First-principles data

DFT (PBEsol) predicts that tetragonal yttrium nickel borocarbide (I4/mmm) (biaxial ε∥ = +2.4%, (100) plane) has a V/N of 10.8 A^3/atom.